formula & case & theory & remark & result \\
\hline
gaseous CoCl(CO)3⁺ & cation of: tricarbonylchlorocobalt & ωB97M-V//ωB97X-D3(BJ) & a ground state's spin is unsure & ground-state 2S + 1 value 4 \\
bare Mo(110) & reaction C3H10NSi* + H2 → C3H11NSi + H* at a full inhibitor layer of hexamethyldisilazane (bound by SiMe3(NHSiMe3) → SiC3H10N* + SiC3H9*; 1.3 per nm²), 1.54 nm² cell & RPBE//r2SCAN+rVV10 & r2SCAN+rVV10 missed its lab check on layers' densities and losses & final-state energy with products adsorbed, relative to reactants at infinite separation -0.27 eV; reaction energy between isolated reactants and isolated products -0.45 eV; gaseous product desorption energy -0.18 eV \\